Calculated properties

ZrO₂ (polar orthorhombic, No. 29) doped with Sc on 3.12% of cation sites and F on 1.56% of anion sites, 0 GPa, Zr₃₁ScO₆₃F quasirandom supercell, single configuration by r2SCAN+rVV10 => effective coordination number of F 2.9, mean bond length of F 2.218 Å
polar orthorhombic (Pca21) ZrO2 with Sc on 6.25% of the cation sites and F on 3.12% of the anion sites, stress-free, one quasi-random Zr30Sc2O62F2 cell by r2SCAN+rVV10 => effective coordination number of F 2.9, mean bond length of F 2.219 Å
HfO₂ (polar orthorhombic, No. 29) doped with Al on 3.12% of cation sites and F on 1.56% of anion sites, 0 GPa, Hf₃₁AlO₆₃F quasirandom supercell, single configuration by r2SCAN+rVV10 => effective coordination number of F 2.1, mean bond length of F 2.116 Å
t-phase HfO₂ (P42/nmc) doped with 12.5% Y (cation-site basis) and 6.25% F (anion-site basis), 0 GPa, Hf₂₈Y₄O₆₀F₄ quasirandom supercell, single configuration by r2SCAN+rVV10 (remark: the tetragonal cell is distorted, and is tetragonal only on average) => effective coordination number of F 2.3, mean bond length of F 2.152 Å